cobalt(II) chloride (CoCl2), sheet / RPBE (remark: without LO-TO splitting) / maximum zone-center phonon frequency (no LO-TO splitting): 244 1/cm